r²SCANh gives tetragonal bismuth oxyselenide (Bi2O2Se) [#139] a computed VBM–CBM gap of 1.31 eV.